C$_{3}$NTi$_{4}$ (space group Pm$\bar{3}$m, no. 221), fluorine dopant on a nitrogen site (F$_{\mathrm{N}}$), 1 in 4 by DFT-r2SCAN => average DOS within approximately ±0.4 eV of the Fermi level 0.246 states/eV per atom
Al$_{13}$Os$_{4}$ (space group P$\bar{1}$, no. 2), iron dopant on an aluminum site (Fe$_{\mathrm{Al}}$) (site 7 of 7), 1 in 26 by r²SCAN+rVV10 => average DOS within approximately ±0.4 eV of the Fermi level 0.276 states/eV per atom, degree of spin polarisation around E$_{F}$ -3.66 %, total spin magnetic moment of the cell 4.017 μ_B, maximum spin magnetic moment on a single atom 2.858 μ_B
InBi (space group F-43m), Pb substituting for In, 1 in 16 by DFT (LDA) => average DOS within approximately ±0.4 eV of the Fermi level 0.156 states/eV per atom
ζ′-Au$_{5}$Sn, cadmium dopant on a tin site (Cd$_{\mathrm{Sn}}$), 1 in 4 by DFT-r2SCAN (remark: doubtful) => average DOS within approximately ±0.4 eV of the Fermi level 0.302 states/eV per atom
N$_{5}$Sc$_{4}$Y (space group I4/mmm, no. 139), cadmium dopant on an yttrium site (Cd$_{\mathrm{Y}}$), 1 in 5 by DFT-r2SCAN => average DOS within approximately ±0.4 eV of the Fermi level 0.111 states/eV per atom
Mo$_{4}$TaTiW$_{2}$ (space group R$\bar{3}$m, no. 166), iron dopant on a titanium site (Fe$_{\mathrm{Ti}}$), 1 in 4 by DFT-r2SCAN => average DOS within approximately ±0.4 eV of the Fermi level 0.554 states/eV per atom, degree of spin polarisation around E$_{F}$ 5.13 %, maximum spin magnetic moment on a single atom 2.518 μ_B
Al$_{8}$C$_{3}$GeSi$_{2}$ (space group Cm, no. 8) by SCAN => average DOS within approximately ±0.4 eV of the Fermi level 0.169 states/eV per atom
TiHf2NbO8 (space group C2/m), F substituting for O (next to 2 Hf and 1 Nb), 3.12% F by DFT (LDA) (remark: doubtful) => average DOS within approximately ±0.4 eV of the Fermi level 0.401 states/eV per atom